First-principles data

reaction Ni(dmap)2* → Ni(CH3N(CH3)CH2C(CH3)O)(dmap)* + H* on Ni/Si-terminated NiSi(111) precovered with 2.6 N(CH3)2 per nm², 1.54 nm² cell, dmap: 1-dimethylamino-2-propoxide by harmonic transition-state theory on r2SCAN+rVV10//rev-vdW-DF2 (remark: the same calculation in rev-vdW-DF2 missed its lab check on clean surfaces' barriers; the layer rearranges into a higher form than its reference, and a lower one may exist; a lower path, on which other bonds change too, may exist; may be too fast, as any rise to the separated fragments isn't counted) => log10 of the forward rate constant in s⁻¹ at 200 °C -6.8, log10 of the forward rate constant in s⁻¹ at 300 °C -3.3, log10 of the forward rate constant in s⁻¹ at 400 °C -0.8
HfO2(001) (monoclinic, hydroxylated, bridging OH at 7.6 nm⁻²), surface O atom (bonded to H and 2 Hf, and to Al of the adsorbate; 0.1 Å above the adsorbate-free surface's top heavy atom; one of 2 alike) beside reacted AlCl3 (split into AlCl2 (on Hf and O) and Cl (on Hf)), surface coverage 0.95 nm⁻² by HSE06 ΔSCF on r2SCAN+rVV10 geometries (remark: its lab check passed, but had no case like this; other products may be lower) => O 1s BE (vs. E_vac of the adsorbate-free surface, one-point calibration to experiment) 537.46 eV, ΔBE(O 1s) vs. the substrate peak 2.14 eV